magnesium metasilicate post-perovskite (space group Cmcm), Mn_Si defect, 1/6 substitution by r²SCAN => substitution energy 2.4 eV
MgRh4Zn2In (space group P4/mmm), Cd_Mg defect, 1/4 substitution by SevenNet-0 (machine-learned potential) => substitution energy 1.1 eV
rhombohedral Al4C3 (space group R-3m), As substituting for C (5-fold site), 1 in 27 by r²SCAN => substitution energy 3.2 eV
Zr2TiVN4 (space group R3m), Cr substituting for V, 1 in 4 by MACE-MPA-0 (machine-learned potential) => substitution energy 1.2 eV
ordered Ba0.2Ca0.8Pd (space group P4/mmm), Pt_Pd defect (13-fold site), 1/20 substitution by r2SCAN+rVV10 (remark: doubtful: it includes the strain energy of another functional's geometry) => substitution energy -0.6 eV
Ni2AuIn2 (space group P4/mbm), Zn substituting for In, 1 in 12 by GGA-PBEsol => substitution energy 0.3 eV
Heusler TiPd2Al, Sc_Ti defect, 1/8 substitution by BEEF-vdW => substitution energy -0.9 eV
Sr2Rh2Ga3 (space group C2/m), Cu_Rh defect, 1/8 substitution by r2SCAN+rVV10 => substitution energy 1.1 eV
TiRuIrSn (space group I-4m2), Bi_Sn defect, 1/8 substitution by r2SCAN+SOC (remark: doubtful: it includes the strain energy of another functional's geometry) => substitution energy 2.0 eV
tungsten diarsenide (space group C2/m), Sb_As defect (8-fold site), 1/24 substitution by r²SCAN => substitution energy 0.7 eV
TiNb2 (space group I4/mmm), Hf substituting for Ti, 1 in 9 by GGA-PBEsol => substitution energy 0.1 eV
Zr3Zn3N (space group Fd-3m), Ti substituting for Zr, 1 in 12 by r²SCAN => substitution energy 0.3 eV